First-principles data

* Ga3AlSb4 (R3m), +3.38% shear strain between [0001] and [1-100]: SevenNet-l3i5 (machine-learned potential) strain-induced change in total energy 1.621 meV per atom, τ_shear 0.518 GPa